DFT results

* reaction Al(iPr-amd)(C2H5)* → Al(C2H5)* + iPr-amd* on Al-terminated NiAl(100), iPr-amd: N,N'-diisopropylacetamidinate: RPBE//rev-vdW-DF2 (remark: DFT didn't follow the whole path) activation barrier from the adsorbed reactant 0.80 eV
* the reaction Rh(EtCp)(CO)2* → Rh(cyclo[C(CHCH3)CHCHCHCH])(CO)2* + H* on Rh(111) precovered with 5.7 NH per nm², 1.57 nm² cell: rev-vdW-DF2 (remark: this method missed its lab check on clean surfaces' barriers) activation barrier from the adsorbed reactant 0.78 eV, energy of the transition state relative to the gas-phase reactant -1.69 eV, energy of the transition state less that on the clean surface, both relative to the gas 1.16 eV
* the reaction SiH4* → SiH3* + H* on Mo(321) precovered with 1.8 acac per nm², 1.67 nm² cell, acac: acetylacetonate: r2SCAN+rVV10//rev-vdW-DF2 (remark: the same calculation in rev-vdW-DF2 missed its lab check on clean surfaces' barriers; an adsorbed state may be short-lived; it may split as it lands; the layer has a lower arrangement that the search missed) activation barrier from the adsorbed reactant 0.06 eV
* reaction Al(C2H5)(EtCp)* → Al(C2H5)* + (EtCp)* on Al/Ru-terminated RuAl(110): rev-vdW-DF2 (remark: this method missed its lab check; an adsorbate's ring lies on the surface, and has nearly left its metal) activation barrier from the adsorbed reactant 0.27 eV